DFT results

* F–Si(111) (one Si–F bond per top-layer atom), surface Si atom (bonded to F and 3 Si, and to N of the adsorbate; 1.3 Å below the adsorbate-free surface's top heavy atom) beside intact adsorbed pyridine, adsorbed at a surface density of 0.87 × 10¹⁴ per cm²: r2SCAN on r2SCAN+rVV10 geometries (remark: an idealized termination) Bader charge of Si (ground state) 1.36 e, Bader charge of Si (with the core hole, counting its charge) 0.22 e